DFT results

## (10-10) surface of AlN with one NH2 group bound to each outermost aluminum atom and one hydrogen atom to each outermost nitrogen atom, Si atom (bonded to 2 H and 2 Cl, and to 2 N of the surface) of intact adsorbed SiH2Cl2, surface concentration Γ = 1.08 nm⁻²
PBEsol ΔSCF on r2SCAN+rVV10 geometries results
remark: its lab check passed, but had no case like this; partly dissociated, with a bond stretched by over 18%
binding energy Eb of the silicon 2p3/2 level with respect to the vacuum level of the surface without adsorbates (calibrated to one measured line): 105.02 eV

## 4H-SiC slab with a bare (11-20) face, Si atom (in Cl3Si; bonded to 3 Cl, and to C of the surface) of reacted SiCl4 (split into Cl3Si (on C and Si) and Cl (on Si)), surface concentration Γ = 0.93 nm⁻²
HSE06 ΔSCF on r2SCAN+rVV10 geometries results
remark: its lab check passed, but had no case like this; other products may be lower; less sure, as electrons probably drifted into a level that the hole pulls down
binding energy Eb of the silicon 2p3/2 level with respect to the vacuum level of the surface without adsorbates (calibrated to one measured line): 108.76 eV
Si 2p3/2 core-level shift with respect to the substrate line: 3.19 eV

## Si(100)-p(2×2) (clean, buckled dimers), surface Si atom (bonded to 3 Si, and to Cl of the adsorbate; 0.5 Å below the adsorbate-free surface's top heavy atom) beside intact adsorbed MoO2Cl2, surface concentration Γ = 0.85 nm⁻²
r2SCAN ΔSCF on r2SCAN+rVV10 geometries results
remark: its lab check passed, but had no case like this; at best metastable, as a reacted form is lower
binding energy Eb of the silicon 2p3/2 level with respect to the vacuum level of the surface without adsorbates (calibrated to one measured line): 105.21 eV
Si 2p3/2 core-level shift with respect to the substrate line: 0.97 eV
initial-state term of ΔEB(Si 2p3/2) relative to the substrate line: 0.97 eV
final-state contribution to the Si 2p3/2 core-level shift relative to the substrate peak: 0.00 eV

## clean (001) face of TiSi2 in the C54 structure, surface Si atom (bonded to 3 Si and 4 Ti, and to Al of the adsorbate; 0.5 Å below the adsorbate-free surface's top heavy atom) beside reacted AlMeCl2 (inserted into a surface bond), surface concentration Γ = 0.64 nm⁻²
r2SCAN ΔSCF on r2SCAN+rVV10 geometries results
remark: its lab check passed, but had no case like this; the thin slab distorts; the surface is metastable, as it has a lower form; other products may be lower
EB(Si 2p3/2) (EF = 0, calibrated to one experimental line): 99.04 eV
Si 2p3/2 core-level shift with respect to the substrate line: 0.07 eV
initial-state term of ΔEB(Si 2p3/2) relative to the substrate line: -0.05 eV
final-state contribution to the Si 2p3/2 core-level shift relative to the substrate peak: 0.12 eV

## pristine Si0.5Ge0.5(100) with buckled dimers in a p(2×2) arrangement, surface Si atom (bonded to Si and 2 Ge, and to Cl of the adsorbate; 0.7 Å below the adsorbate-free surface's top heavy atom) beside intact adsorbed SiMe3Cl, surface concentration Γ = 0.82 nm⁻²
HSE06 ΔSCF on r2SCAN+rVV10 geometries results
remark: its lab check passed, but had no case like this; one random arrangement of the alloy; at best metastable, as a reacted form is lower
binding energy Eb of the silicon 2p3/2 level with respect to the vacuum level of the surface without adsorbates (calibrated to one measured line): 105.03 eV
Si 2p3/2 core-level shift with respect to the substrate line: 0.81 eV

## (0001)-oriented β-Si3N4 with surface concentrations of 6.0 × 10¹⁴ NH2/cm² and 6.0 × 10¹⁴ NH/cm², Si atom (in C4H12N2Si; bonded to 2 N, and to N of the surface) of the adsorbed product of the step N-SiH(NMe2)2* + H → N-Si(NMe2)2* + H2 (earlier: SiH(NMe2)3 binds at N-H and loses NMe2 as HNMe2), surface concentration Γ = 0.67 nm⁻²
PBEsol ΔSCF on r2SCAN+rVV10 geometries results
remark: its lab check passed, but had no case like this; the product may have lower forms
binding energy Eb of the silicon 2p3/2 level with respect to the vacuum level of the surface without adsorbates (calibrated to one measured line): 104.61 eV
Si 2p3/2 core-level shift with respect to the substrate line: 0.06 eV

## hydroxylated α-cristobalite SiO2(101) (single silanols, 4.9 OH/nm²), Si atom (in a molecule with no bond to the surface; bonded to O and 3 C) of intact adsorbed SiMe3(OH), surface concentration Γ = 0.61 nm⁻²
HSE06 ΔSCF on r2SCAN+rVV10 geometries results
remark: its lab check passed, but had no case like this
binding energy Eb of the silicon 2p3/2 level with respect to the vacuum level of the surface without adsorbates (calibrated to one measured line): 106.65 eV
Si 2p3/2 core-level shift with respect to the substrate line: -2.04 eV

## (110) surface of GaAs with one OH group bound to each outermost gallium atom and one hydrogen atom to each outermost arsenic atom, Si atom (in Cl5Si2; bonded to 3 Cl and Si) of the adsorbed product of the step O-H* + Si2Cl6 → O-Si(SiCl3)Cl2* + HCl (SiCl3 = trichlorosilyl), surface concentration Γ = 0.74 nm⁻²
PBEsol ΔSCF on r2SCAN+rVV10 geometries results
remark: its lab check passed, but had no case like this; the surface is metastable, as it has a lower form; the product may have lower forms
binding energy Eb of the silicon 2p3/2 level with respect to the vacuum level of the surface without adsorbates (calibrated to one measured line): 107.76 eV

## hydroxylated (-111) face of monoclinic-phase HfO2 bearing 2.3 terminal and 2.3 bridging OH groups per square nanometer, Si atom (in C2H6ClSi; bonded to 2 C and Cl, and to O of the surface) of reacted SiMe2Cl2 (split into C2H6ClSi (on Hf and O) and Cl (on Hf)), surface concentration Γ = 0.76 nm⁻²
HSE06 ΔSCF on r2SCAN+rVV10 geometries results
remark: its lab check passed, but had no case like this; other products may be lower
binding energy Eb of the silicon 2p3/2 level with respect to the vacuum level of the surface without adsorbates (calibrated to one measured line): 106.70 eV

## bare MgO(100), Si atom (bonded to 2 H and 2 N, and to O of the surface) of intact adsorbed SiH2(NEt2)2, coverage 0.57 per nm²
PBEsol ΔSCF on r2SCAN+rVV10 geometries results
remark: its lab check passed, but had no case like this
binding energy Eb of the silicon 2p3/2 level with respect to the vacuum level of the surface without adsorbates (calibrated to one measured line): 105.21 eV

## distorted, bare (100) slab of cubic TaN, Si atom (bonded to 2 H and 2 N, and to N of the surface) of intact adsorbed SiH2(NEt2)2, surface concentration Γ = 0.65 nm⁻²
r2SCAN ΔSCF on r2SCAN+rVV10 geometries results
remark: its lab check passed, but had no case like this; the thin slab distorts; the surface is metastable, as it has a lower form; the slab is probably too thin, so it may be 0.4 eV off
EB(Si 2p3/2) (EF = 0, calibrated to one experimental line): 102.24 eV